| formula | symmetry | method | remark | mixing energy relative to HgPbSe₂ and HgPbTe₂ in the P-4m2 structure [meV/atom] |
|---|---|---|---|---|
| HgPbTeSe | Pmm2 | r²SCAN | - | 0.853 |
| Pb₂Hg₂Te₃Se | Fmm2, orthorhombic | r²SCAN | doubtful: the cell and its end members may not have kept one structure | 0.152 |